1. Sr2IrO4 (space group P4/mmm), -3% biaxial strain in the (100) plane, other dimensions held: r²SCAN ⟨d_NN⟩ 2.111 Å, minimum first-shell distance around Ir 1.909 Å, longest Ir bond length in the first coordination shell 1.909 Å